Relaxed structures from a DFT study of CO2 adsorbed on Al-terminated RuAl(100) precovered with 11.2 CO per nm²

They can include metastable forms and reference structures, such as a clean host or a free molecule. Learned potentials proposed many of the starting structures, and made any amorphous part.

A slab (Al48C13O14Ru36), relaxed in rev-vdW-DF2 with the first 48 atoms held:
111
Lattice="10.7907 0 0 -4.1503 9.9606 0 0 0 27.5" pbc="T T F"
Al 0 0 6
Al 4.15 0.83 6
Al 8.3 1.66 6
Al 1.66 2.49 6
Al 5.81 3.32 6
Al -0.83 4.15 6
Al 3.32 4.98 6
Al 7.471 5.81 6
Al 0.83 6.64 6
Al 4.98 7.471 6
Al -1.66 8.3 6
Al 2.49 9.131 6
Ru 2.075 0.415 7.496
Ru 6.225 1.245 7.496
Ru -0.415 2.075 7.496
Ru 3.735 2.905 7.496
Ru 7.886 3.735 7.496
Ru 1.245 4.565 7.496
Ru 5.395 5.395 7.496
Ru -1.245 6.225 7.496
Ru 2.905 7.056 7.496
Ru 7.055 7.886 7.496
Ru 0.415 8.716 7.496
Ru 4.565 9.546 7.496
Al 0 0 8.993
Al 4.15 0.83 8.993
Al 8.3 1.66 8.993
Al 1.66 2.49 8.993
Al 5.81 3.32 8.993
Al -0.83 4.15 8.993
Al 3.32 4.98 8.993
Al 7.471 5.81 8.993
Al 0.83 6.64 8.993
Al 4.98 7.471 8.993
Al -1.66 8.3 8.993
Al 2.49 9.131 8.993
Ru 2.075 0.415 10.489
Ru 6.225 1.245 10.489
Ru -0.415 2.075 10.489
Ru 3.735 2.905 10.489
Ru 7.886 3.735 10.489
Ru 1.245 4.565 10.489
Ru 5.395 5.395 10.489
Ru -1.245 6.225 10.489
Ru 2.905 7.056 10.489
Ru 7.055 7.886 10.489
Ru 0.415 8.716 10.489
Ru 4.565 9.546 10.489
Al 0 -0.001 11.981
Al 4.151 0.83 11.981
Al 8.3 1.66 11.981
Al 1.66 2.49 11.981
Al 5.81 3.32 11.981
Al -0.83 4.15 11.981
Al 3.321 4.981 11.981
Al 7.47 5.811 11.981
Al 0.83 6.641 11.981
Al 4.98 7.471 11.982
Al -1.66 8.301 11.981
Al 2.49 9.131 11.982
Ru 2.075 0.415 13.506
Ru 6.225 1.245 13.507
Ru -0.415 2.075 13.504
Ru 3.735 2.905 13.506
Ru 7.885 3.735 13.506
Ru 1.246 4.566 13.504
Ru 5.395 5.395 13.507
Ru -1.245 6.226 13.506
Ru 2.905 7.056 13.507
Ru 7.056 7.886 13.507
Ru 0.415 8.716 13.507
Ru 4.565 9.546 13.507
Al 0 0.001 14.857
Al 4.15 0.83 14.857
Al 8.301 1.661 14.857
Al 1.659 2.491 14.853
Al 5.81 3.32 14.857
Al -0.829 4.15 14.853
Al 3.32 4.98 14.857
Al 7.471 5.81 14.857
Al 0.83 6.64 14.857
Al 4.98 7.471 14.857
Al -1.66 8.301 14.857
Al 2.49 9.131 14.857
C 0.003 0.004 16.873
C 4.146 0.831 16.871
C 8.304 1.665 16.873
C 1.662 2.491 16.863
C 5.81 3.318 16.872
C -0.829 4.153 16.863
C 3.32 4.979 16.873
C 7.473 5.806 16.872
C 0.829 6.64 16.873
C 4.983 7.471 16.873
C -1.661 8.299 16.872
C 2.49 9.134 16.873
O 0.006 0.006 18.024
O 4.143 0.832 18.023
O 8.305 1.668 18.024
O 1.666 2.49 18.016
O 5.81 3.318 18.023
O -0.831 4.156 18.016
O 3.323 4.978 18.024
O 7.475 5.804 18.023
O 0.827 6.642 18.024
O 4.984 7.471 18.024
O -1.662 8.299 18.023
O 2.49 9.135 18.024
O -0.186 2.432 20.729
C 0.466 3.402 20.694
O 1.118 4.372 20.658

A slab (Al48C13O14Ru36), relaxed in rev-vdW-DF2 with the first 48 atoms held:
111
Lattice="10.7907 0 0 -4.1503 9.9606 0 0 0 27.5" pbc="T T F"
Al 0 0 6
Al 4.15 0.83 6
Al 8.3 1.66 6
Al 1.66 2.49 6
Al 5.81 3.32 6
Al -0.83 4.15 6
Al 3.32 4.98 6
Al 7.471 5.81 6
Al 0.83 6.64 6
Al 4.98 7.471 6
Al -1.66 8.3 6
Al 2.49 9.131 6
Ru 2.075 0.415 7.496
Ru 6.225 1.245 7.496
Ru -0.415 2.075 7.496
Ru 3.735 2.905 7.496
Ru 7.886 3.735 7.496
Ru 1.245 4.565 7.496
Ru 5.395 5.395 7.496
Ru -1.245 6.225 7.496
Ru 2.905 7.056 7.496
Ru 7.055 7.886 7.496
Ru 0.415 8.716 7.496
Ru 4.565 9.546 7.496
Al 0 0 8.993
Al 4.15 0.83 8.993
Al 8.3 1.66 8.993
Al 1.66 2.49 8.993
Al 5.81 3.32 8.993
Al -0.83 4.15 8.993
Al 3.32 4.98 8.993
Al 7.471 5.81 8.993
Al 0.83 6.64 8.993
Al 4.98 7.471 8.993
Al -1.66 8.3 8.993
Al 2.49 9.131 8.993
Ru 2.075 0.415 10.489
Ru 6.225 1.245 10.489
Ru -0.415 2.075 10.489
Ru 3.735 2.905 10.489
Ru 7.886 3.735 10.489
Ru 1.245 4.565 10.489
Ru 5.395 5.395 10.489
Ru -1.245 6.225 10.489
Ru 2.905 7.056 10.489
Ru 7.055 7.886 10.489
Ru 0.415 8.716 10.489
Ru 4.565 9.546 10.489
Al 0 0 11.982
Al 4.15 0.831 11.981
Al 8.301 1.66 11.981
Al 1.66 2.49 11.982
Al 5.81 3.321 11.982
Al -0.83 4.15 11.981
Al 3.321 4.98 11.981
Al 7.47 5.81 11.981
Al 0.83 6.64 11.981
Al 4.981 7.47 11.981
Al -1.661 8.301 11.981
Al 2.49 9.131 11.981
Ru 2.075 0.415 13.507
Ru 6.226 1.246 13.506
Ru -0.415 2.075 13.507
Ru 3.735 2.905 13.508
Ru 7.886 3.735 13.507
Ru 1.245 4.565 13.506
Ru 5.395 5.395 13.507
Ru -1.245 6.226 13.506
Ru 2.906 7.055 13.505
Ru 7.056 7.886 13.507
Ru 0.415 8.716 13.505
Ru 4.566 9.546 13.506
Al 0 0 14.857
Al 4.151 0.83 14.858
Al 8.301 1.66 14.857
Al 1.66 2.49 14.857
Al 5.811 3.321 14.857
Al -0.83 4.151 14.857
Al 3.32 4.981 14.858
Al 7.471 5.81 14.857
Al 0.831 6.641 14.853
Al 4.98 7.471 14.858
Al -1.659 8.3 14.857
Al 2.49 9.13 14.854
C 4.158 0.832 16.874
C 8.302 1.663 16.872
C 1.658 2.482 16.872
C 5.813 3.326 16.872
C -0.825 4.155 16.872
C 3.313 4.976 16.874
C 7.474 5.814 16.872
C 0.832 6.644 16.863
C 4.976 7.466 16.873
C -1.655 8.303 16.873
C 2.495 9.135 16.864
C 6.637 9.955 16.872
O 4.163 0.834 18.025
O 8.302 1.664 18.023
O 1.658 2.48 18.024
O 5.814 3.328 18.024
O -0.822 4.157 18.023
O 3.309 4.973 18.024
O 7.477 5.816 18.023
O 0.831 6.642 18.016
O 4.975 7.465 18.024
O -1.654 8.303 18.024
O 2.499 9.139 18.017
O 6.635 9.953 18.023
O 2.638 7.23 20.694
C 1.665 7.878 20.696
O 0.692 8.526 20.698

A slab (Al48C13O14Ru36), relaxed in rev-vdW-DF2 with the first 48 atoms held:
111
Lattice="10.7907 0 0 -4.1503 9.9606 0 0 0 27.5" pbc="T T F"
Al 0 0 6
Al 4.15 0.83 6
Al 8.3 1.66 6
Al 1.66 2.49 6
Al 5.81 3.32 6
Al -0.83 4.15 6
Al 3.32 4.98 6
Al 7.471 5.81 6
Al 0.83 6.64 6
Al 4.98 7.471 6
Al -1.66 8.3 6
Al 2.49 9.131 6
Ru 2.075 0.415 7.496
Ru 6.225 1.245 7.496
Ru -0.415 2.075 7.496
Ru 3.735 2.905 7.496
Ru 7.886 3.735 7.496
Ru 1.245 4.565 7.496
Ru 5.395 5.395 7.496
Ru -1.245 6.225 7.496
Ru 2.905 7.056 7.496
Ru 7.055 7.886 7.496
Ru 0.415 8.716 7.496
Ru 4.565 9.546 7.496
Al 0 0 8.993
Al 4.15 0.83 8.993
Al 8.3 1.66 8.993
Al 1.66 2.49 8.993
Al 5.81 3.32 8.993
Al -0.83 4.15 8.993
Al 3.32 4.98 8.993
Al 7.471 5.81 8.993
Al 0.83 6.64 8.993
Al 4.98 7.471 8.993
Al -1.66 8.3 8.993
Al 2.49 9.131 8.993
Ru 2.075 0.415 10.489
Ru 6.225 1.245 10.489
Ru -0.415 2.075 10.489
Ru 3.735 2.905 10.489
Ru 7.886 3.735 10.489
Ru 1.245 4.565 10.489
Ru 5.395 5.395 10.489
Ru -1.245 6.225 10.489
Ru 2.905 7.056 10.489
Ru 7.055 7.886 10.489
Ru 0.415 8.716 10.489
Ru 4.565 9.546 10.489
Al 8.302 1.644 11.929
Al 2.5 9.135 11.939
Al 4.141 0.83 11.954
Al 1.665 2.509 11.95
Al 5.798 3.35 11.97
Al -0.839 4.183 11.958
Al 3.326 4.972 11.969
Al 7.453 5.82 12.011
Al 0.795 6.631 11.961
Al 5.012 7.455 11.991
Al -1.669 8.288 11.999
Al -4.136 9.931 11.963
Ru 6.239 1.229 13.432
Ru -0.414 2.081 13.402
Ru 2.877 7.055 13.403
Ru 2.067 0.433 13.481
Ru 3.72 2.912 13.475
Ru 7.902 3.696 13.457
Ru 1.186 4.587 13.503
Ru 0.429 8.708 13.476
Ru 4.595 9.556 13.48
Ru 5.362 5.422 13.735
Ru 7.069 7.884 13.911
Ru -1.228 6.251 13.998
Al 4.19 0.869 14.808
Al 8.281 1.653 14.819
Al 1.67 2.495 14.821
Al 5.794 3.183 14.835
Al 2.479 9.174 14.804
Al -0.045 0.229 14.871
Al -0.784 3.916 14.893
Al 3.19 4.933 14.85
Al 7.469 5.462 14.932
Al 1.046 6.71 14.916
Al 4.667 7.591 14.884
Al -1.48 8.597 14.968
C 5.499 5.751 15.841
C -1.325 6.231 15.848
C 7.029 7.936 15.76
O 6.566 5.351 16.519
O 4.741 6.619 16.471
C 4.746 0.601 16.726
C 3.132 9.067 16.706
C 7.995 1.903 16.791
C 2.055 2.164 16.762
C 5.384 3.241 16.848
C 10.538 0.492 16.873
C -0.495 3.73 16.89
C 2.921 4.898 16.87
C 1.102 7.067 16.907
O 6.978 7.944 16.942
O -1.473 6.197 17.03
C -1.474 8.879 17.001
O 5.016 0.487 17.845
O 3.487 8.999 17.801
O 2.256 2.022 17.891
O 7.884 2.021 17.933
O 10.442 0.646 18.006
O 5.208 3.223 17.98
O -0.328 3.593 18.018
O 2.747 4.826 18.002
O 1.176 7.253 18.039
O -1.468 9.088 18.125

A slab (Al48C13O14Ru36), relaxed in rev-vdW-DF2 with the first 48 atoms held:
111
Lattice="10.7907 0 0 -4.1503 9.9606 0 0 0 27.5" pbc="T T F"
Al 0 0 6
Al 4.15 0.83 6
Al 8.3 1.66 6
Al 1.66 2.49 6
Al 5.81 3.32 6
Al -0.83 4.15 6
Al 3.32 4.98 6
Al 7.471 5.81 6
Al 0.83 6.64 6
Al 4.98 7.471 6
Al -1.66 8.3 6
Al 2.49 9.131 6
Ru 2.075 0.415 7.496
Ru 6.225 1.245 7.496
Ru -0.415 2.075 7.496
Ru 3.735 2.905 7.496
Ru 7.886 3.735 7.496
Ru 1.245 4.565 7.496
Ru 5.395 5.395 7.496
Ru -1.245 6.225 7.496
Ru 2.905 7.056 7.496
Ru 7.055 7.886 7.496
Ru 0.415 8.716 7.496
Ru 4.565 9.546 7.496
Al 0 0 8.993
Al 4.15 0.83 8.993
Al 8.3 1.66 8.993
Al 1.66 2.49 8.993
Al 5.81 3.32 8.993
Al -0.83 4.15 8.993
Al 3.32 4.98 8.993
Al 7.471 5.81 8.993
Al 0.83 6.64 8.993
Al 4.98 7.471 8.993
Al -1.66 8.3 8.993
Al 2.49 9.131 8.993
Ru 2.075 0.415 10.489
Ru 6.225 1.245 10.489
Ru -0.415 2.075 10.489
Ru 3.735 2.905 10.489
Ru 7.886 3.735 10.489
Ru 1.245 4.565 10.489
Ru 5.395 5.395 10.489
Ru -1.245 6.225 10.489
Ru 2.905 7.056 10.489
Ru 7.055 7.886 10.489
Ru 0.415 8.716 10.489
Ru 4.565 9.546 10.489
Al 0.015 0.005 11.965
Al 4.152 0.808 11.991
Al 8.297 1.665 11.973
Al 1.66 2.489 11.973
Al 5.812 3.324 11.975
Al -0.829 4.145 11.976
Al 3.321 4.988 11.973
Al 7.467 5.806 11.977
Al 0.822 6.662 11.992
Al 4.973 7.46 11.969
Al -1.633 8.305 11.998
Al 2.464 9.124 12.003
Ru 2.079 0.421 13.504
Ru 6.218 1.243 13.503
Ru -0.415 2.069 13.504
Ru 3.735 2.921 13.487
Ru 7.882 3.731 13.5
Ru 1.247 4.555 13.492
Ru 5.393 5.4 13.511
Ru -1.246 6.217 13.503
Ru 2.896 7.054 13.506
Ru 7.041 7.887 13.49
Ru 4.594 9.547 13.466
Ru 0.411 8.717 13.697
Al 8.303 1.652 14.84
Al -0.835 4.143 14.845
Al 7.467 5.804 14.846
Al 4.976 7.473 14.846
Al 0.005 0.006 14.85
Al 4.136 0.93 14.897
Al 1.657 2.491 14.853
Al 5.812 3.325 14.852
Al 3.32 4.979 14.859
Al 0.849 6.552 14.89
Al -1.775 8.272 14.889
Al 2.639 9.156 14.917
C 0.308 8.761 15.832
O -0.85 8.474 16.47
C 1.597 8.983 16.655
C 8.191 1.199 16.822
C 6.084 3.416 16.845
C -1.164 4.008 16.83
C 7.5 6.188 16.833
C 4.678 7.705 16.842
C -3.901 9.773 16.849
C 3.995 1.173 16.91
C 1.502 2.593 16.863
C 3.455 4.912 16.87
C 0.728 6.292 16.915
O 8.146 0.976 17.946
O 1.657 8.969 17.871
O 1.391 2.661 18.007
O 6.237 3.463 17.986
O -1.358 3.923 17.962
O 3.523 4.886 18.018
O 0.742 6.133 18.047
O 7.54 6.399 17.962
O 4.516 7.821 17.972
O -3.733 9.659 17.98
O 4.037 1.264 18.052
O 6.515 1.581 20.69
C 5.528 2.204 20.744
O 4.543 2.832 20.797

A slab (Al48C13O14Ru36), relaxed in rev-vdW-DF2 with the first 48 atoms held:
111
Lattice="10.7907 0 0 -4.1503 9.9606 0 0 0 27.5" pbc="T T F"
Al 0 0 6
Al 4.15 0.83 6
Al 8.3 1.66 6
Al 1.66 2.49 6
Al 5.81 3.32 6
Al -0.83 4.15 6
Al 3.32 4.98 6
Al 7.471 5.81 6
Al 0.83 6.64 6
Al 4.98 7.471 6
Al -1.66 8.3 6
Al 2.49 9.131 6
Ru 2.075 0.415 7.496
Ru 6.225 1.245 7.496
Ru -0.415 2.075 7.496
Ru 3.735 2.905 7.496
Ru 7.886 3.735 7.496
Ru 1.245 4.565 7.496
Ru 5.395 5.395 7.496
Ru -1.245 6.225 7.496
Ru 2.905 7.056 7.496
Ru 7.055 7.886 7.496
Ru 0.415 8.716 7.496
Ru 4.565 9.546 7.496
Al 0 0 8.993
Al 4.15 0.83 8.993
Al 8.3 1.66 8.993
Al 1.66 2.49 8.993
Al 5.81 3.32 8.993
Al -0.83 4.15 8.993
Al 3.32 4.98 8.993
Al 7.471 5.81 8.993
Al 0.83 6.64 8.993
Al 4.98 7.471 8.993
Al -1.66 8.3 8.993
Al 2.49 9.131 8.993
Ru 2.075 0.415 10.489
Ru 6.225 1.245 10.489
Ru -0.415 2.075 10.489
Ru 3.735 2.905 10.489
Ru 7.886 3.735 10.489
Ru 1.245 4.565 10.489
Ru 5.395 5.395 10.489
Ru -1.245 6.225 10.489
Ru 2.905 7.056 10.489
Ru 7.055 7.886 10.489
Ru 0.415 8.716 10.489
Ru 4.565 9.546 10.489
Al 0.008 0.011 11.958
Al 4.143 0.862 11.981
Al 8.285 1.661 11.957
Al 1.669 2.503 12.013
Al 5.782 3.306 11.975
Al -0.798 4.155 11.981
Al 3.307 4.96 12.014
Al 7.493 5.812 11.952
Al 0.828 6.609 11.975
Al 4.976 7.464 11.959
Al -1.654 8.287 11.957
Al 2.484 9.153 11.952
Ru 7.889 3.737 13.427
Ru 7.071 7.877 13.442
Ru 0.416 8.719 13.427
Ru 4.551 9.557 13.442
Ru 2.088 0.4 13.501
Ru 6.192 1.272 13.526
Ru -0.433 2.081 13.501
Ru 5.418 5.378 13.465
Ru -1.207 6.205 13.526
Ru 2.88 7.07 13.464
Ru 3.72 2.923 13.99
Ru 1.267 4.558 13.989
Al 8.292 1.631 14.83
Al 7.473 5.84 14.813
Al 5.01 7.516 14.797
Al -1.683 8.281 14.83
Al 2.516 9.145 14.813
Al 6.597 9.896 14.806
Al 4.191 0.618 14.906
Al 6.026 3.376 14.904
Al -1.042 4.106 14.906
Al 0.799 6.861 14.904
Al 1.464 2.196 14.987
Al 3.527 5.29 15.009
C 3.708 2.934 15.83
C 1.282 4.551 15.83
O 4.908 7.391 16.628
C 8.477 1.589 16.826
O 3.708 5.562 16.836
C 7.379 6.085 16.812
C -1.786 8.403 16.828
C 2.777 9.178 16.814
C 6.402 9.582 16.8
C 4.337 0.432 16.926
C 6.246 3.409 16.929
C -1.271 4.189 16.925
C 0.764 7.08 16.928
C 1.305 1.961 17.038
O 3.68 2.929 17.018
O 1.288 4.523 17.018
C 4.338 6.527 17.394
O 6.302 9.425 17.93
O 8.556 1.552 17.976
O 7.301 6.194 17.951
O -1.847 8.448 17.979
O 2.902 9.164 17.954
O 4.431 0.308 18.063
O 6.4 3.453 18.063
O -1.423 4.235 18.061
O 0.755 7.24 18.063
O 1.174 1.768 18.156

A slab (Al48C13O14Ru36), relaxed in rev-vdW-DF2 with the first 48 atoms held:
111
Lattice="10.7907 0 0 -4.1503 9.9606 0 0 0 27.5" pbc="T T F"
Al 0 0 6
Al 4.15 0.83 6
Al 8.3 1.66 6
Al 1.66 2.49 6
Al 5.81 3.32 6
Al -0.83 4.15 6
Al 3.32 4.98 6
Al 7.471 5.81 6
Al 0.83 6.64 6
Al 4.98 7.471 6
Al -1.66 8.3 6
Al 2.49 9.131 6
Ru 2.075 0.415 7.496
Ru 6.225 1.245 7.496
Ru -0.415 2.075 7.496
Ru 3.735 2.905 7.496
Ru 7.886 3.735 7.496
Ru 1.245 4.565 7.496
Ru 5.395 5.395 7.496
Ru -1.245 6.225 7.496
Ru 2.905 7.056 7.496
Ru 7.055 7.886 7.496
Ru 0.415 8.716 7.496
Ru 4.565 9.546 7.496
Al 0 0 8.993
Al 4.15 0.83 8.993
Al 8.3 1.66 8.993
Al 1.66 2.49 8.993
Al 5.81 3.32 8.993
Al -0.83 4.15 8.993
Al 3.32 4.98 8.993
Al 7.471 5.81 8.993
Al 0.83 6.64 8.993
Al 4.98 7.471 8.993
Al -1.66 8.3 8.993
Al 2.49 9.131 8.993
Ru 2.075 0.415 10.489
Ru 6.225 1.245 10.489
Ru -0.415 2.075 10.489
Ru 3.735 2.905 10.489
Ru 7.886 3.735 10.489
Ru 1.245 4.565 10.489
Ru 5.395 5.395 10.489
Ru -1.245 6.225 10.489
Ru 2.905 7.056 10.489
Ru 7.055 7.886 10.489
Ru 0.415 8.716 10.489
Ru 4.565 9.546 10.489
Al 1.664 2.5 11.949
Al -0.829 4.142 11.95
Al 7.451 5.835 11.936
Al 4.181 0.814 11.959
Al 8.3 1.638 11.989
Al 5.815 3.281 11.966
Al 3.311 5.012 11.986
Al 0.854 6.655 11.981
Al 4.952 7.483 12.003
Al -1.655 8.303 11.955
Al 2.501 9.117 12.042
Al 6.604 9.956 11.974
Ru 2.07 0.422 13.417
Ru 7.868 3.76 13.441
Ru -1.293 6.226 13.434
Ru -0.41 2.07 13.489
Ru 3.768 2.872 13.467
Ru 1.239 4.562 13.461
Ru 5.41 5.367 13.451
Ru 7.044 7.914 13.497
Ru 0.407 8.718 13.546
Ru 6.254 1.222 13.656
Ru 2.91 7.048 13.768
Ru 4.526 9.55 13.995
Al 1.667 2.507 14.802
Al -0.818 4.177 14.803
Al 3.345 4.816 14.829
Al 7.495 5.798 14.827
Al 0.643 6.584 14.829
Al -1.675 8.293 14.825
Al 0.202 0.059 14.891
Al 3.971 0.806 14.864
Al 8.395 1.946 14.928
Al 5.811 3.419 14.937
Al 5.173 7.278 14.912
Al 2.181 9.082 15.213
C 6.215 1.437 15.606
C 2.889 6.854 15.833
C 4.538 9.587 15.836
O 3.144 5.713 16.444
O 6.119 0.504 16.511
O 2.555 7.861 16.591
C 2.054 2.934 16.726
C -0.607 3.938 16.784
C 7.698 5.476 16.793
C -1.988 8.208 16.807
C 0.385 0.48 16.876
C 3.74 0.702 16.903
C 8.08 2.259 16.9
C 5.335 3.589 16.888
C 0.401 6.59 16.885
C 5.366 7.121 16.978
O 4.575 9.627 17.024
O 2.249 3.229 17.821
O -0.466 3.85 17.925
O 7.799 5.35 17.936
O -2.168 8.142 17.945
O 3.597 0.646 18.038
O 0.53 0.711 17.992
O 7.917 2.426 18.025
O 5.179 3.511 18.026
O 0.232 6.581 18.015
O 5.54 7.014 18.1
